| Formula | Space group | System | Functional | Remark | Result |
|---|---|---|---|---|---|
| TaNiGe | P-62m | neutral Ni-on-Ta antisite, 27-atom cell, from the pure elements | GGA-PBEsol | - | formation energy 0.42 eV |
| orthorhombic Hf2WTiO8 | #71 | (001) facet, t_film = 10.1 Å | GGA-PBEsol | doubtful | surface energy 0.84 J/m² |
| triclinic Rh6Sn6SbS5 | #2 | intermediate pair configuration | r2SCAN+rVV10 | doubtful | interaction energy of the pair (negative for attraction) 0.178 eV |
| trigonal TiV8Mo3 | #156 | substitutional Ta impurity at the vanadium site (Ta_V) (site 1 of 4), 1/24 substitution | HSE | - | density of states within about 0.4 eV of the Fermi level 0.453 states/eV per atom |